Computed values

compound & space group & case & theory & remark & result \\
\hline
MoReS3Se & - & sheet & DFT-LDA & - & near-Fermi-level density of states (DOS, window half-width ≈ 0.2 eV) 0.463 states/eV per atom \\
trigonal VMoS$_2$Se$_2$ & #156 & -2.4% biaxial strain in the (0001) plane & PBE+D3(BJ) & doubtful: the average over energy may be far from the value at the Fermi level itself, and can even change the other way & near-Fermi-level density of states (DOS, window half-width ≈ 0.2 eV) 0.311 states/eV per atom; spin polarisation near the Fermi level -17.15 % \\
orthorhombic AlB$_2$N$_2$P & #44 & -3.6% biaxial strain in the (001) plane & DFT (PBEsol) & - & near-Fermi-level density of states (DOS, window half-width ≈ 0.2 eV) 0.119 states/eV per atom; E$_{strain}$ 36.68 meV atom⁻¹; average in-plane normal stress (+ tensile, − compressive) -13.29 GPa \\
orthorhombic SnCuNi$_2$ & #38 & at 6 GPa & r2SCAN meta-GGA & - & near-Fermi-level density of states (DOS, window half-width ≈ 0.2 eV) 0.555 states/eV per atom \\
trigonal Ge$_2$V$_2$Te$_5$ & #164 & - & rev-vdW-DF2 & - & near-Fermi-level density of states (DOS, window half-width ≈ 0.2 eV) 0.831 states/eV per atom; spin polarisation near the Fermi level 95.30 %; largest single-site spin moment (m$_{max}$) 2.041 Bohr magnetons \\
AgNi & P4/mmm & -2.4% uniaxial strain along [001] & LDA (VWN) & - & near-Fermi-level density of states (DOS, window half-width ≈ 0.2 eV) 1.500 states/eV per atom; Fermi-surface average of v$_F$ 2.478 10⁵ m/s; spin polarisation near the Fermi level -51.89 %; largest single-site spin moment (m$_{max}$) 0.272 Bohr magnetons \\
monoclinic ordered Hf$_{0.25}$Ti$_{0.75}$N & #12 & -3% biaxial strain in the (100) plane & rev-vdW-DF2 & - & near-Fermi-level density of states (DOS, window half-width ≈ 0.2 eV) 0.402 states/eV per atom \\
Na3Ag2 & P4/mmm & - & r²SCAN+D3(BJ) & - & near-Fermi-level density of states (DOS, window half-width ≈ 0.2 eV) 0.266 states/eV per atom \\
orthorhombic ordered Ta$_{0.5}$Nb$_{0.5}$P & #25 & -0.5% uniaxial strain along [100] & r2SCAN meta-GGA & - & near-Fermi-level density of states (DOS, window half-width ≈ 0.2 eV) 0.155 states/eV per atom \\
Li2CuO2 & C2/c & -1.5% uniaxial strain along [100], other dimensions held & DFT (PBEsol) & - & near-Fermi-level density of states (DOS, window half-width ≈ 0.2 eV) 0.675 states/eV per atom; E$_{strain}$ 0.952 meV atom⁻¹; applied uniaxial stress (σ > 0 for tension) -2.136 GPa \\
MAX-phase GaV$_2$N & - & -1% uniaxial strain along [0001] & DFT (PBEsol) & - & near-Fermi-level density of states (DOS, window half-width ≈ 0.2 eV) 0.761 states/eV per atom; E$_{strain}$ 0.643 meV atom⁻¹; applied uniaxial stress (σ > 0 for tension) -2.160 GPa \\
tetragonal Pb$_5$C$_2$Ge$_3$ & #119 & - & DFT (PBE) & - & near-Fermi-level density of states (DOS, window half-width ≈ 0.2 eV) 0.191 states/eV per atom \\